Calculated properties

gas-phase electron–SnBrI$_3$ collision process yielding the SnBrI$_2$⁺ fragment ion, a neutral I atom and 2 free electrons by r2SCAN-D4//ωB97X-D3(BJ) (remark: not checked against measurements) => thermochemical threshold energy at 0 K 10.13 eV
interstitial H at the Σ11 (113)[1-10] symmetric tilt grain boundary in fluorite NiSi2, one solute atom per 0.72 nm² by r²SCAN (remark: not checked against measurements) => Rice-Wang change in the work of separation per solute atom (negative if embrittling) (solute left where the cleavage finds it) -0.37 eV, change in the work of separation per area (solute left where the cleavage finds it) -0.08 J/m², free-surface segregation energy from an interstitial site in bulk NiSi2 (negative if bound) (solute left where the cleavage finds it) -1.59 eV
Se-site Si in free-standing InSe single layer by r2SCAN+rVV10 (remark: such values missed their lab check) => transition level above valence band (0/-1) 1.55 eV, transition level below conduction band (0/-1) 0.52 eV, transition level relative to the vacuum level (0/-1) -4.72 eV, transition level above valence band (-1/-2) 2.48 eV, transition level below conduction band (-1/-2) -0.41 eV, transition level relative to the vacuum level (-1/-2) -3.79 eV
gas-phase dissociation 1-C6H12 → CH2CHCH2CH2 + C2H5, parent molecule: 1-hexene by r2SCAN-D4//ωB97X-D3(BJ) (remark: not checked against measurements) => bond dissociation energy at 0 K 3.32 eV
one additional O atom incorporated in an amorphous Ru$_{50}$Ta$_{50}$ matrix, mean of the model structures by r²SCAN (remark: not checked against measurements; a learned potential made the glass) => zero-point correction to the solution energy at the most stable site (from triplet O2 gas) 0.03 eV, zero-point correction to the activation energy of permeation (from triplet O2 gas) 0.01 eV, zero-point correction to the activation energy of diffusion -0.02 eV
cubic cobalt monoaluminide (CoAl) (#221), antiphase domain boundary on (110), displacement vector 1/2[1$\bar{1}$1], after lateral sliding from the ideal structure, 2% in-plane biaxial compressive strain by LDA on r2SCAN geometries (remark: the same calculation in r2SCAN missed its lab check) => fault energy 1128 mJ/m²
adsorbate-free amorphous HfO$_2$, reaction Hf(CH3COO)3* + CH3COOH(g) → Hf(CH3COO)4* + H* (on O) at a top Hf atom (originally bonded to 5 O), 1.19 nm^2 surface supercell by ωB97M-V//r2SCAN+rVV10 (remark: not checked against measurements; a state may be metastable; crowded by its periodic images; one patch of a glass that a learned potential made) => reaction energy of the ligand's uptake -1.14 eV
CH3N adsorbed on Al/Rh-terminated RhAl(110) by RPBE//rev-vdW-DF2 (remark: the same calculation in rev-vdW-DF2 missed its lab check) => formation energy (against CH4(g), NH3(g) and H2(g)) 1.44 eV
(101) surface of α-cristobalite SiO$_2$ at a coverage of 4.9 NH$_2$ nm⁻², reaction N-H* + AlMe3 → N-AlMe2* + CH4 (first ligand exchange), slab area 1.63 nm² per cell by HSE06-D3(BJ)//r2SCAN+rVV10 (remark: the surface is metastable, as it has a lower form) => calculated gap of the thin slab with its surface states (before the step) 6.05 eV, highest occupied level of the slab (before the step, relative to vacuum) -6.70 eV, lowest unoccupied level of the slab (before the step, relative to vacuum) -0.64 eV, calculated gap of the thin slab with its surface states (at the transition state) 5.47 eV, calculated gap of the thin slab with its surface states (after the step, with any gaseous product gone) 5.90 eV, highest occupied level of the slab (after the step, with any gaseous product gone, relative to vacuum) -6.73 eV
gas-phase reaction Pd(iPr-amd)2 → Pd(iPr-amd) + iPr-amd, iPr-amd: N,N'-diisopropylacetamidinato by r2SCAN-D4//PBE0-D3(BJ) (remark: not checked against measurements) => bond dissociation enthalpy at 298 K 317.3 kJ/mol
AlHCl$_2$* on Al/Ir-terminated IrAl(110) by RPBE//rev-vdW-DF2 (remark: the same calculation in rev-vdW-DF2 missed its lab check; a bond is so stretched that an adsorbate may be little more than its pieces) => adsorption energy (negative if bound) -2.32 eV, formation energy (against Al(s), HCl(g) and H2(g)) -3.94 eV
clean (111) surface of rhodium, S atom (bonded to 3 Rh of the surface) of reacted H2S (split into S (on Rh) and 2 × H (on Rh)), coverage = 1.01/nm2 by r2SCAN on r2SCAN+rVV10 geometries (remark: other products may be lower) => Bader charge of S (ground state) -0.22 e, Bader charge of S (with the core hole, counting its charge) -0.31 e, adsorbate's gain of Bader electrons with the core hole (which overstates the charge transfer) 1.09
InGaZnO$_4$ with an amorphous structure, Zn atom (neighbours O at 1.92, 1.96 and 1.97 Å; nearest metal Ga at 2.94 Å; 1.75 Å from the defect) with the most spin in its sphere at an O vacancy (charge +1; the missing O was bonded to 3 In and 1 Zn; nearest metals Zn at 1.8 Å, In at 2.2 Å, In at 2.4 Å, In at 2.5 Å and Zn at 3.0 Å) by HSE06 on r2SCAN geometries (remark: a learned potential made the glass; this form is never the stable one in HSE06) => net s spin on the atom (in its PAW sphere) 0.069 electrons, net p spin on the atom (in its PAW sphere) 0.057 electrons, net d spin on the atom (in its PAW sphere) 0.002 electrons
germanium (Ge), Pt on a lattice site, total magnetic moment 1 μB for q = +1 and 0 μB for q = 0 by r²SCAN (remark: the spin is unsure; such values missed their lab check) => emission width at 0 K (electron capture at charge +1) 0.01 eV
isolated slab with 5 metal-atom layers built from bulk P21/c Hf$_{0.5}$Zr$_{0.5}$O$_2$ in the (111) orientation, Hf/Zr alternating plane by plane, ε$_{xx}$ = ε$_{yy}$ = +1.5%, unpassivated by r2SCAN+rVV10 (remark: not checked against measurements) => in-plane stress along the cell's 7.40 Å edge (of the equally strained bulk crystal, positive if tensile) 5.65 GPa, in-plane stress perpendicular to the cell's 7.40 Å edge (of the equally strained bulk crystal, positive if tensile) 3.81 GPa, in-plane shear stress magnitude along the cell's 7.40 Å edge (of the equally strained bulk crystal) 0.71 GPa, surface stress along the cell's 7.40 Å edge (positive if tensile) 4.24 N/m, surface stress perpendicular to the cell's 7.40 Å edge (positive if tensile) 2.15 N/m, magnitude of the shear surface stress along the cell's 7.40 Å edge 1.07 N/m
W at the Σ5 (310)[001] symmetric tilt grain boundary in bcc Mo, solute coverage of 1.27 nm⁻² by PBEsol (remark: the same calculation in r2SCAN missed its lab check; the solute's site lies off the boundary plane) => segregation energy from its most stable site in bulk Mo (negative if bound) (most stable site) 0.02 eV
gas-phase ion-pair formation e⁻ + W(NMe2) → W⁺ + NMe2⁻ + e⁻ by r2SCAN-D4//ωB97X-D3(BJ) (remark: not checked against measurements) => thermochemical threshold energy at 0 K 10.53 eV
substitutional W at the Co site 0.9 Å below the Co/Si-terminated CoSi(100) surface by BEEF-vdW on rescaled rev-vdW-DF2 geometries (remark: the same calculation in rev-vdW-DF2 missed its lab check on pure metals; the clean slab may be magnetic) => substitution energy (W taken from solid W, Co returned to ferromagnetic solid Co) 1.56 eV
rutile GeO2 (P42/mnm), P on Ge's site by HSE06 => distance from the P atom to its nearest neighbour, O (charge +1) 1.72 Å, displacement of the P atom from the lattice site (charge +1) 0.00 Å
gaseous SbI2⁻, triplet, anion of: antimony diiodide by ωB97X-D3(BJ) (remark: a ground state's spin is unsure) => zero-point energy 0.017 eV
non-crystalline In-Ga oxide of metal composition In:Ga = 1:2, hydroxyl's O at interstitial H (charge +1) by LAK ΔSCF on r2SCAN geometries (remark: a learned potential made the glass; some sites include a lasting rearrangement of the glass) => scatter (1σ) of the core-level O 1s binding-energy shift (over 8 sites) 0.32 eV
hexagonal Al-Ir compound Al$_3$Ir (#194), native Al interstitial by r2SCAN + defect scattering theory (remark: not checked against measurements; the lattice has imaginary phonons in one or more functionals; may not be converged with the cell's size; a host atom left its site as it relaxed; may depend on the cell's size; spin-orbit coupling would change it; another form has nearly the same energy) => residual resistivity in the dilute limit (averaged over directions) 62.3 μΩ cm per at.%, residual resistivity in the dilute limit (along a) 55.9 μΩ cm per at.%, residual resistivity in the dilute limit (along c) 75.2 μΩ cm per at.%
RuSi (Pm-3m), S migration by the interstitial mechanism, under 1 bar each of H2S and H2, as if the solution stayed dilute and no compound formed by r2SCAN+rVV10 + harmonic transition-state theory on rescaled r2SCAN geometries and vibrations (remark: not checked against measurements; the small cell strains the interstitial, raising its energy; the small cell strains the saddle, raising its energy) => log10 of the permeability in atoms/(m s) (100 °C) -86.9, log10 of the permeability in atoms/(m s) (400 °C) -39.3, log10 of the permeability in atoms/(m s) (800 °C) -17.2
non-crystalline In-Zn oxide of metal composition In:Zn = 1:3, O atom (bonded to 1 In and 2 Zn; to 1 In and 3 Zn without the defect; 3.06 Å from the defect) at an O vacancy holding two H (charge +2; as one H on metal and a hydroxyl; the missing O was bonded to 3 In and 1 Zn; nearest metals Zn at 2.1 Å, In at 2.1 Å, In at 2.2 Å, In at 2.7 Å and Zn at 2.8 Å) by r²SCAN (remark: such values missed their lab check; a learned potential made the glass) => quadrupole coupling C_Q of ¹⁷O 4.56 MHz, field-gradient asymmetry η 0.31
the aqueous cleavage of the Si-N bond of Si(OH)3-NH2 (a cluster model of silicon nitride) by HF with H3O⁺, 3 further explicit waters, etchant at 1 mol/L, its parts already together, associative path by LC-ωPBE-D3(BJ)/SMD//B3LYP-D4 (remark: this method missed its lab check; the change with temperature is unreliable; ωB97M-V's Si-N barriers are far below those from measured etch rates) => log10 of the Eyring rate per bond in s⁻¹ (80 °C, 1 mol/L of preassociated etchant) 8.2
H$_2$O bound to hydroxylated bixbyite-phase In$_2$O$_3$(111), areal density of bridging OH 3.4/nm², associative (non-dissociative) adsorption at 0.56 nm⁻² by ωB97M-V//r2SCAN+rVV10 (remark: not checked against measurements) => adsorption energy (negative if bound) -1.07 eV
gas-phase reaction AlH2(MeCp) → AlH + cyclo[C(CH3)CHCH2CHCH] by transition-state theory on r2SCAN-D4//PBE0-D3(BJ) with Lindemann falloff (remark: the same calculation in ωB97M-V missed its lab check on main-group rates; the saddle lies below the separated products; a bond opens before this saddle, over an unknown barrier) => log10 of an upper bound on the rate constant in s⁻¹ (300 °C, in 100 Pa of N2) -5.1
NiAl3 (Pnma) by optB88-vdW//rev-vdW-DF2 (remark: not checked against measurements) => harmonic free energy of formation at 200 °C -0.417 eV/atom, harmonic free energy of formation at 300 °C -0.414 eV/atom, harmonic free energy of formation at 400 °C -0.411 eV/atom
zinc-blende AlP (F-43m), B on P's site, charge -2, no free-carrier scattering, 1e20 defects/cm³ by PBEsol (partly with r2SCAN force constants) + T-matrix and Boltzmann transport (remark: the same calculation in r2SCAN missed its lab check on dopants that give free carriers) => lattice thermal conductivity at 300 K (with only the defect's mass change) 73.3 W/(m K)
gaseous Si(NH2)(OMe)2, name: amidodimethoxosilicon by ωB97X-D3(BJ) => zero-point energy 3.037 eV
reaction O2* → 2 O* on Ru(0001) precovered with 2.0 tmm per nm², 1.02 nm² cell, tmm: trimethylenemethane by harmonic transition-state theory on RPBE//rev-vdW-DF2 (remark: any barrier to entering the layer is left out; no saddle, as the path falls straight to the products) => log10 of the reaction probability per collision from the gas (300 °C, if the layer doesn't block it) 0.0
HfCl(NH$_2$)⁺ + NH$_2$⁻ channel in the electron-impact ion-pair dissociation of gas-phase HfCl(NH$_2$)$_2$ by CCSD(T)//ωB97X-D3(BJ) (remark: not checked against measurements) => thermochemical threshold energy at 0 K 10.66 eV